DFT results

Calculations on orthorhombic rubidium tantalum tungsten oxide RbTaWO₆ (Ima2, no. 46) (temperature: 300 K) with r²SCAN yield a κ_L along a of 2.2 W/mK, a κ_lat (b axis) of 2.1 W/mK and a κ_L,c of 1.7 W/mK.

Calculations on orthorhombic barium copper oxide Ba₂Cu₂O₅ (Pna2₁, no. 33) (temperature: 300 K) with r²SCAN yield a κ_L along a of 2.1 W/mK, a κ_lat (b axis) of 2.6 W/mK and a κ_L,c of 2.4 W/mK.

Calculations on orthorhombic silver bismuth ruthenium oxide AgBi₂RuO₈ (Cmmm, no. 65) (temperature: 600 K) with r²SCAN (remark: metallic, and in good metals electrons carry most of the heat; the lattice part leaves out scattering by electrons, so may be too high) yield a lattice component of thermal conductivity (κ_l) of 3.7 W/mK, a κ_lat without phonon-isotope scattering of 3.7 W/mK, a phonon thermal conductivity for a grain size of 100 nm of 3.0 W/mK, a lattice thermal diffusivity α_L of 1.2 mm²/s, an isochoric volumetric heat capacity of 3.01 MJ/(m³ K) and a heat-capacity-weighted anharmonic linewidth-to-frequency ratio in percent of 6.3.

With r²SCAN, we obtain for monoclinic potassium zirconium fluoride K₂ZrF₆ (C2/c, no. 15) (temperature: 300 K) a κ_L along a of 1.4 W/mK, a κ_lat (b axis) of 0.92 W/mK and a κ_L,c of 1.5 W/mK.

Calculations on SrNi2TeO6 (R3) (at 600 K) with r2SCAN+U yield a lattice component of thermal conductivity (κ_l) of 2.5 W/mK, a κ_lat without phonon-isotope scattering of 2.5 W/mK, a phonon thermal conductivity for a grain size of 100 nm of 1.9 W/mK, a lattice thermal diffusivity α_L of 0.77 mm²/s, an isochoric volumetric heat capacity of 3.21 MJ/(m³ K) and a heat-capacity-weighted anharmonic linewidth-to-frequency ratio in percent of 5.1.

With r²SCAN, we obtain for Mg2NiCr3S8 (R-3m) (at 600 K) (remark: metallic, and in good metals electrons carry most of the heat; the lattice part leaves out scattering by electrons, so may be too high) a lattice component of thermal conductivity (κ_l) of 3.0 W/mK, a κ_lat without phonon-isotope scattering of 3.0 W/mK, a phonon thermal conductivity for a grain size of 100 nm of 2.3 W/mK, a lattice thermal diffusivity α_L of 1.4 mm²/s, an isochoric volumetric heat capacity of 2.17 MJ/(m³ K) and a heat-capacity-weighted anharmonic linewidth-to-frequency ratio in percent of 3.4.

Calculations on CoRu7 (P-6m2) (at 600 K) with r²SCAN (remark: metallic, and in good metals electrons carry most of the heat; the lattice part leaves out scattering by electrons, so may be too high) yield a lattice component of thermal conductivity (κ_l) of 9.7 W/mK, a κ_lat without phonon-isotope scattering of 11 W/mK, a phonon thermal conductivity for a grain size of 100 nm of 8.2 W/mK, a lattice thermal diffusivity α_L of 3.2 mm²/s, an isochoric volumetric heat capacity of 3.08 MJ/(m³ K) and a heat-capacity-weighted anharmonic linewidth-to-frequency ratio in percent of 0.71.

Calculations on CuAlSeS (Cc) (at 300 K) with r²SCAN yield a κ_L along a of 5.8 W/mK, a κ_lat (b axis) of 5.1 W/mK and a κ_L,c of 6.2 W/mK.

Calculations on monoclinic Na₂Tm₂B₂TeO₁₀ (P2₁/c, no. 14) (temperature: 600 K) with r²SCAN yield a lattice component of thermal conductivity (κ_l) of 1.9 W/mK, a κ_lat without phonon-isotope scattering of 1.9 W/mK, a phonon thermal conductivity for a grain size of 100 nm of 1.7 W/mK, a lattice thermal diffusivity α_L of 0.61 mm²/s, an isochoric volumetric heat capacity of 3.13 MJ/(m³ K) and a heat-capacity-weighted anharmonic linewidth-to-frequency ratio in percent of 5.1.

With r²SCAN, we obtain for La3YV4O16 (C222) (at 300 K) a lattice component of thermal conductivity (κ_l) of 5.3 W/mK, a κ_lat without phonon-isotope scattering of 5.3 W/mK, a phonon thermal conductivity for a grain size of 100 nm of 3.9 W/mK, a lattice thermal diffusivity α_L of 2.5 mm²/s, an isochoric volumetric heat capacity of 2.12 MJ/(m³ K) and a heat-capacity-weighted anharmonic linewidth-to-frequency ratio in percent of 2.4.

With r²SCAN, we obtain for La2Ti4O11 (C2/c) (at 300 K) a κ_L along a of 2.2 W/mK, a κ_lat (b axis) of 3.0 W/mK and a κ_L,c of 2.8 W/mK.

Calculations on rhombohedral SrPt(BO₃)₂ (R3̄, no. 148) (temperature: 600 K) with r²SCAN yield a κ_L along a of 6.0 W/mK, a κ_lat (b axis) of 6.0 W/mK and a κ_L,c of 2.7 W/mK.